Formula  Case  Functional  Remark  Mean radius R1 of the first coordination shell of P [angstrom]  d_min(P–NN) [angstrom]  Longest P nearest-neighbor bond length [angstrom]  Displacement Δr of P relative to the host lattice site [angstrom]  Mean NN distance dNN of the replaced atom (undoped host) [angstrom]  Mean Δa/a0 (free cell) [%]
monoclinic β-Ga2O3 (C2/m) with 4.17% of the Ga atoms replaced by P (1.6×10²¹ cm⁻³)  neutral charge state, periodic dopant images, 4 O nearest neighbours, cell held at the pristine r2SCAN lattice, point symmetry m (Cs)  r2SCAN meta-GGA  not checked against measurements; another form is close in energy, and other methods may prefer it  1.825  1.627  2.293  0.29  1.847  0.221